{"compound": "CoSi2", "system": "B step edge (close-packed, triangular microfacet) on the (111) face, fluorite structure, unreconstructed, terrace ending in a whole Si-Co-Si layer, one layer high, from the vicinal (221) surface with terraces 10.8 Å wide, second lowest-energy edge termination in PBEsol at midway chemical potentials, whose least coordinated atom is Si with 4 neighbours, with 1 more Si atom per period than the crystal and its terraces would have", "method": "RPBE on rescaled PBEsol geometries", "remark": "the same calculation in r2SCAN+rVV10 missed its lab check", "step formation energy per period at chemical potentials midway between the elemental limits [meV]": 1048, "step energy per unit length at chemical potentials midway between the pure-element limits [meV/Å]": 275.3, "E_step per period (Co-rich, μ_Co = μ of pure Co) [meV]": 1366, "E_step per period (Si-rich, μ_Si = μ of pure Si) [meV]": 730}